Simulation summary

compound & space group & system & functional & result \\
\hline
MoWN2 & P3m1, trigonal & - & DFT-LDA & density of states N(E) averaged over approximately E_F ± 0.2 eV 0.351 states/eV per atom \\
MoHfN2 & P-6m2, hexagonal & - & WC & density of states N(E) averaged over approximately E_F ± 0.2 eV 0.286 states/eV per atom; average v_F 2.353 10⁵ m/s \\
Ta2LaNaO6 & P4/mmm, tetragonal & - & DFT (PBEsol) & density of states N(E) averaged over approximately E_F ± 0.2 eV 0.270 states/eV per atom \\
SnCd3Pt3Sb & Pmm2, orthorhombic & - & revPBE & density of states N(E) averaged over approximately E_F ± 0.2 eV 0.313 states/eV per atom \\
SnSiTe & P4/nmm & - & rVV10 & density of states N(E) averaged over approximately E_F ± 0.2 eV 0.478 states/eV per atom \\
Sb2GaP2As & Imm2, orthorhombic & at the lattice parameters of In2GaP2As & DFT (PBEsol) & density of states N(E) averaged over approximately E_F ± 0.2 eV 0.565 states/eV per atom \\
MoTaC2 & R-3m, rhombohedral & - & DFT (PBE) & density of states N(E) averaged over approximately E_F ± 0.2 eV 0.421 states/eV per atom; average v_F 6.030 10⁵ m/s \\
ReWO6 & P4/mmm, tetragonal & +3% (110) biaxial strain, out-of-plane dimension fixed & WC & density of states N(E) averaged over approximately E_F ± 0.2 eV 0.176 states/eV per atom; energy relative to the unstrained structure 41.86 meV per atom; average in-plane normal stress (+ tensile, − compressive) 15.22 GPa \\
Co6MoTi & P-6m2, hexagonal & - & optB86b-vdW & density of states N(E) averaged over approximately E_F ± 0.2 eV 0.959 states/eV per atom \\
Sn3Ni3Sb & Cm, monoclinic & +1.5% (100) biaxial strain, out-of-plane dimension fixed & vdW-DF-C09 & density of states N(E) averaged over approximately E_F ± 0.2 eV 0.467 states/eV per atom; energy relative to the unstrained structure 6.337 meV per atom; average in-plane normal stress (+ tensile, − compressive) 3.568 GPa \\
Ru2Co2CuAl3 & P2/m & +1.5% biaxial strain in the (001) plane & DFT-LDA & density of states N(E) averaged over approximately E_F ± 0.2 eV 1.021 states/eV per atom \\
Ni5PtMn2 & P4/mmm, tetragonal & - & DFT-LDA & density of states N(E) averaged over approximately E_F ± 0.2 eV 1.302 states/eV per atom; DOS spin polarization near E_F 23.18 %; maximum spin magnetic moment on a single atom 3.005 μ_B \\